DFT results

Within HISS, a threefold-coordinated Ga with a dangling bond, bonded to two As and one O, near the interface of Al2O3 on the Ga-terminated GaAs(001) surface (0.8 Å into the GaAs from interface 1, the upper cation-terminated (001) face of GaAs against Al2O3, total charge 0, reaction: among the atoms of Ga• + HF, a step that breaks As-Ga, Al-O and F-H and forms Al-F) (remark: one path at one site in one model; an end point may not be fully relaxed; not checked against measurements) is found to have an E_FS − E_IS of -1.10 eV.

Within RPBE, near-interface O vacancy in GeO2/Ge(001) (5.1 Å into the amorphous GeO2 from interface 2, total charge 0, reaction: Ge-Ge + a free H atom → Ge• + H-Ge, or a bridge of H) (remark: one path at one site in one model; the start was held apart, and is no minimum; may include a change elsewhere in the stack; not checked against measurements) is found to have an E_FS − E_IS of -2.20 eV.

an N dangling bond (backed by two Si) near the interface of Si3N4 on the polar faces of Al0.25Ga0.75N (2.4 Å into the amorphous Si3N4 from interface 2, the N face, (000-1), of Al0.25Ga0.75N against Si3N4, total charge 0, reaction: N-H + H′2 → N-H′ + HH′) was studied in DFT-r2SCAN (remark: one path at one site in one model; an end point may not be fully relaxed; the path dips below its end; not checked against measurements), where its E_FS − E_IS equals 0.00 eV.